First-principles data

We ran ωB97X-D3(BJ) on the pre-reaction complex for the gas-phase abstraction reaction Al(C2H5)3 + CF3 → Al(C2H4)(C2H5)2 + CHF3 (S = 1/2) and found that its r(C–H) of the scissile bond is 1.10 Å, its MBO(C–H) for the bond broken during the reaction is 0.97, its d(C–H) for the bond formed by the reaction is 2.89 Å and its Mayer bond order for the carbon–hydrogen bond established in the course of the reaction is 0.00.
When the product complex for the gas-phase abstraction reaction Nb(CH3O)5 + OH → Nb(CH3O)4(HCHO) + H2O (S = 1/2) is calculated with ωB97X-D3(BJ), the r(C–H) of the scissile bond is 2.09 Å, the MBO(C–H) for the bond broken during the reaction is 0.14, the d(O–H) for the bond formed by the reaction is 0.98 Å and the Mayer bond order for the oxygen–hydrogen bond established in the course of the reaction is 0.90.
We ran ωB97X-D3(BJ) on the gas-phase abstraction SiCl(CH3)3 + O → SiCl(CH2)(CH3)2 + OH and found that its length of the first reactant's carbon–hydrogen bond undergoing reaction is 1.10 Å, its Mayer bond order of the reacting C-H bond in the first reactant is 0.93 and its q_Hirshfeld(C) at the reaction site in the first reactant is -0.24 e.
We ran ωB97X-D3(BJ) on the product complex of the gas-phase abstraction Al(CH3CH(CH3)O)(CH3)2 + NH2 → Al(CH3CH(CH3)O)(CH2)(CH3) + NH3 (S = 1/2) and found that its r(C–H) of the scissile bond is 3.12 Å, its MBO(C–H) for the bond broken during the reaction is 0.00, its d(N–H) for the bond formed by the reaction is 1.01 Å and its Mayer bond order for the nitrogen–hydrogen bond established in the course of the reaction is 0.96.
When the gas-phase transition structure for abstraction by Cl from B(CH3)3, forming B(CH2)(CH3)2 and HCl (doublet PES) is calculated with ωB97X-D3(BJ), the interatomic distance R(C-H) of the cleaving bond is 1.31 Å, the C–H Mayer BO (bond being broken) is 0.50, the forming Cl–H bond length is 1.53 Å and the Mayer bond order (MBO) of the Cl–H bond being formed is 0.50.
When the reactant complex of the gas-phase abstraction Sc(Me-amd)3 + OH → Sc(CH3NC(CH2)NCH3)(Me-amd)2 + H2O (doublet; Me-amd: N,N'-dimethylacetamidinate) is calculated with ωB97X-D3(BJ), the r(C–H) of the scissile bond is 1.10 Å, the MBO(C–H) for the bond broken during the reaction is 0.94, the d(O–H) for the bond formed by the reaction is 3.82 Å and the Mayer bond order for the oxygen–hydrogen bond established in the course of the reaction is 0.00.
We ran ωB97X-D3(BJ) on the entrance-channel complex of the gas-phase Si(OCH3)4 + O → Si(OCH2)(OCH3)3 + OH abstraction (multiplicity = 3) and found that its r(C–H) of the scissile bond is 1.10 Å, its MBO(C–H) for the bond broken during the reaction is 0.96, its d(O–H) for the bond formed by the reaction is 2.86 Å and its Mayer bond order for the oxygen–hydrogen bond established in the course of the reaction is 0.00.
When the reactant complex of the gas-phase abstraction Ru(Me-amd)2(CO)2 + OH → Ru(CH3NC(CH2)NCH3)(Me-amd)(CO)2 + H2O (doublet; Me-amd: N,N'-dimethylacetamidinate) is calculated with ωB97X-D3(BJ), the r(C–H) of the scissile bond is 1.10 Å, the MBO(C–H) for the bond broken during the reaction is 0.94, the d(O–H) for the bond formed by the reaction is 2.54 Å and the Mayer bond order for the oxygen–hydrogen bond established in the course of the reaction is 0.00.
We ran ωB97X-V on the gas-phase transition structure for abstraction by O from W(CH3)6, forming W(CH2)(CH3)5 and OH (reaction path with spin multiplicity 3) and found that its interatomic distance R(C-H) of the cleaving bond is 1.23 Å, its C–H Mayer BO (bond being broken) is 0.63, its forming O–H bond length is 1.33 Å and its Mayer bond order (MBO) of the O–H bond being formed is 0.37.
We ran ωB97X-D3(BJ) on Ni(tmeda)Cl2 + Cl → Ni(CH3N(CH2)CH2CH2N(CH3)CH3)Cl2 + HCl in the gas phase (tmeda: tetramethylethylenediamine) and found that its length of the first reactant's carbon–hydrogen bond undergoing reaction is 1.10 Å, its Mayer bond order of the reacting C-H bond in the first reactant is 0.94, its atomic charge of Ni in the first reactant from Hirshfeld population analysis is 0.28 e and its q_Hirshfeld(C) at the reaction site in the first reactant is -0.06 e.
When the gas-phase abstraction Sc(Me-amd)Cp2 + H → Sc(CH3NC(CH2)NCH3)Cp2 + H2 (Me-amd: N,N'-dimethylacetamidinate) is calculated with ωB97X-D3(BJ), the length of the first reactant's carbon–hydrogen bond undergoing reaction is 1.10 Å, the Mayer bond order of the reacting C-H bond in the first reactant is 0.94, the atomic charge of Sc in the first reactant from Hirshfeld population analysis is 0.42 e and the q_Hirshfeld(C) at the reaction site in the first reactant is -0.10 e.
When the gas-phase abstraction Rh(acac)(cod) + CH3 → Rh(CH3C(O)CHC(CH2)O)(cod) + CH4 (acac: acetylacetonate, cod: 1,5-cyclooctadiene) is calculated with ωB97X-D3(BJ), the length of the first reactant's carbon–hydrogen bond undergoing reaction is 1.10 Å, the Mayer bond order of the reacting C-H bond in the first reactant is 0.96, the atomic charge of Rh in the first reactant from Hirshfeld population analysis is 0.34 e and the q_Hirshfeld(C) at the reaction site in the first reactant is -0.12 e.